{"compound": "m-hafnium(IV) oxide", "system": "H_i–C_O complex, O site with Hf coordination number 3 and average bond distance 2.08 Å, supercell moment 0 μB for charge +1, 1 μB for charge 0", "method": "r2SCAN", "remark": "it has rearranged away from the named sites; a lower electronic state was found; one charge is never the lowest (negative U); the carrier changes its orbital on the way; one vibration describes it poorly; the host also self-traps holes; such barriers missed their lab check, and real ones can be far lower", "Eb,p (classical, CC diagram, q = 0 before capture) [eV]": 0.03}
{"compound": "β-trisilicon tetranitride", "system": "Pd_Si, total magnetic moment 3 μB for q = -1 and 2 μB for q = -2", "method": "HSE06", "remark": "the spin is unsure; from an extrapolated curve; such barriers missed their lab check, and real ones can be far lower", "ΔEb for electron capture, q = -1 (classical, from potential energy curves along the configuration coordinate) [eV]": 2.35, "Eb,p (classical, CC diagram, q = -2 before capture) [eV]": 1.65}
{"compound": "diamond cubic elemental silicon", "system": "In_Si–B_Si complex, total magnetic moment 0 μB for q = 0 and 1 μB for q = -1", "method": "HISS", "remark": "the spin is unsure; from an extrapolated curve; such barriers missed their lab check, and real ones can be far lower", "Eb,p (classical, CC diagram, q = -1 before capture) [eV]": 0.09}
{"compound": "low quartz (silicon(IV) oxide)", "system": "Sc_Si, total spin moment of 2 μB in the +1 charge state and 1 μB in the 0 charge state, with a metastable structure in the +1 charge state", "method": "HISS", "remark": "the same atoms are lower as another defect; the carrier changes its orbital on the way; from an extrapolated curve; such barriers missed their lab check, and real ones can be far lower", "Eb,p (classical, CC diagram, q = 0 before capture) [eV]": 0.04}